Computed values

Ca2PbBr6, sheet; HSEsol; conduction band minimum below the vacuum level: 3.34 eV
HPbOI [C2/m, monoclinic], freestanding sheet, 3 layers thick; HISS; conduction band minimum below the vacuum level: 3.35 eV
LiAlTe2 [I-42d], (110) surface, 15.7 Å film; DFT-PBEsol; conduction band minimum below the vacuum level: 3.65 eV
Sn3S4Se2, freestanding sheet; rSCAN; conduction band minimum below the vacuum level: 5.26 eV
cubic zinc dioxide (110) surface, 5.2 Å slab; DFT-PBEsol; conduction band minimum below the vacuum level: 4.13 eV
Cs2PdTe2 (010) surface [Immm, orthorhombic], 16.4 Å slab; HSEsol+SOC; conduction band minimum below the vacuum level: 3.15 eV
Sn2Zr3Se8 (110) surface [C2/m, monoclinic], 20.0 Å slab; DFT-PBEsol; conduction band minimum below the vacuum level: 4.74 eV
Zn3S2Se (10-10) surface [P31m, trigonal], 11.5 Å slab; r²SCAN+SOC; conduction band minimum below the vacuum level: 3.49 eV
CuGe3As4 (110) surface [Pmn2_1, orthorhombic], 10.4 Å slab; DFT-r2SCAN; conduction band minimum below the vacuum level: 4.60 eV
LaBrI2, substitutional sulfur on the bromine site in a sheet, 1 out of 8; DFT-r2SCAN; conduction band minimum below the vacuum level: 5.85 eV
TiSnS3Se (110) surface [Imm2, orthorhombic], 15.1 Å slab; r²SCAN+SOC; conduction band minimum below the vacuum level: 5.53 eV
LaInOSe2 (100) surface [P4/nmm, tetragonal], 8.2 Å slab; HSEsol; conduction band minimum below the vacuum level: 2.94 eV
Hf3S2SeTe3 [P31m, trigonal], freestanding sheet, layer count 1; optB88-vdW (remark: doubtful); conduction band minimum below the vacuum level: 4.79 eV
BaSrPtO3 [C2/m], (100) surface, 6.5 Å film; DFT-HSE06; conduction band minimum below the vacuum level: 0.98 eV
scandium sesquitelluride (100) surface [Fddd, orthorhombic], 8.1 Å slab; HSEsol; conduction band minimum below the vacuum level: 4.20 eV
indium sesquitelluride [P1, triclinic], freestanding sheet, 3 layers thick; HSE06+D3(BJ) (remark: doubtful); conduction band minimum below the vacuum level: 5.28 eV
Al5P2As2Sb (010) surface [Cm, monoclinic], 6.0 Å slab; WC; conduction band minimum below the vacuum level: 4.97 eV
Hf2ZrSnS8 [C2/m, monoclinic], freestanding sheet, layer count 1; r²SCAN+D3(BJ); conduction band minimum below the vacuum level: 5.53 eV
Pt2SSe3, freestanding sheet; optB88-vdW (remark: doubtful); conduction band minimum below the vacuum level: 4.78 eV
Ga3BNAs3 [Cm], (010) surface, 9.1 Å film; DFT-PBEsol; conduction band minimum below the vacuum level: 4.30 eV
Mg2BrI3 [Pm], sheet, 2 layers; DFT (LDA); conduction band minimum below the vacuum level: 3.09 eV
distrontium silicate (010) surface [Fddd, orthorhombic], 7.6 Å slab; vdW-DF-cx; conduction band minimum below the vacuum level: 2.40 eV
RbAu2PSe4 [I222], (100) surface, 12.8 Å film; DFT-PBEsol; conduction band minimum below the vacuum level: 3.41 eV
AgIBr2 (100) surface [C2/m, monoclinic], 7.4 Å slab; DFT-r2SCAN; conduction band minimum below the vacuum level: 4.92 eV
In4GaP5 [I-4m2], (100) surface, 4.1 Å film; DFT-r2SCAN; conduction band minimum below the vacuum level: 3.82 eV
Sb2SSeTe [C2/m, monoclinic], freestanding sheet, 2 layers thick; HISS; conduction band minimum below the vacuum level: 4.61 eV
In2PAs (100) surface [Pca2_1, orthorhombic], 7.3 Å slab; DFT-PBEsol; conduction band minimum below the vacuum level: 3.95 eV
LiMnF4 [P21/c], (010) surface, 4.6 Å film; LDA+U; conduction band minimum below the vacuum level: 5.56 eV
zirconium(II) iodide, substitutional chlorine on the iodine site (site 1 of 2) in a sheet, 1 out of 24; DFT-r2SCAN; conduction band minimum below the vacuum level: 3.79 eV
ScClI2 [C2/m, monoclinic], freestanding sheet, layer count 1; r²SCAN+D3(BJ); conduction band minimum below the vacuum level: 4.08 eV
GaAlP2 (001) surface [P2_1/m, monoclinic], 6.4 Å slab; DFT-PBEsol; conduction band minimum below the vacuum level: 3.34 eV
TaO2 [I41/a], (110) surface, 6.8 Å film; SG4; conduction band minimum below the vacuum level: 3.71 eV